Calculated properties

With the study of doping limits (r²SCAN, against HSE06's band edges), we obtain for Y3AlO6 (space group R-3) a p-type Fermi-level pinning energy above the valence-band maximum of 0.83 eV and an n-type doping limit below the conduction band minimum of 0.59 eV.
Calculations on lead tellurate (PbTeO4) (space group Pbcn) with the study of doping limits (r²SCAN, against HSE06's band edges) yield a p-type Fermi-level pinning energy above the valence-band maximum of 0.71 eV.
With the study of doping limits (r²SCAN, against HSE06's band edges), we obtain for SrZrGe2O7 (space group P21/c) a p-type Fermi-level pinning energy above the valence-band maximum of 1.43 eV and an n-type doping limit below the conduction band minimum of 1.21 eV.
Calculations on In4SnSe4 (space group Pa-3) with the study of doping limits (r²SCAN, against HSE06's band edges) yield a p-type Fermi-level pinning energy above the valence-band maximum of 0.35 eV and an n-type doping limit below the conduction band minimum of -0.27 eV.
With the study of doping limits (r²SCAN+rVV10, against HSE06's band edges), we obtain for Cd4TeS3 (space group I-42m) a p-type Fermi-level pinning energy above the valence-band maximum of 0.04 eV, an n-type doping limit below the conduction band minimum of -0.72 eV and a minimum of the electron and hole doping limits of -0.72 eV.
Calculations on CdZn2O3 (space group Cmc21) with the study of doping limits (r²SCAN, against HSE06's band edges) yield a p-type Fermi-level pinning energy above the valence-band maximum of 0.22 eV, an n-type doping limit below the conduction band minimum of -1.67 eV and a minimum of the electron and hole doping limits of -1.67 eV.
Calculations on SmTiO3Cl (space group C2/m) with the study of doping limits (r²SCAN, against HSE06's band edges) yield a p-type Fermi-level pinning energy above the valence-band maximum of 1.94 eV.
Calculations on CuHg2AlTe4 (space group Pmn2_1) with the study of doping limits (r²SCAN, against HSE06's band edges) yield a p-type Fermi-level pinning energy above the valence-band maximum of 0.08 eV and an n-type doping limit below the conduction band minimum of 0.26 eV.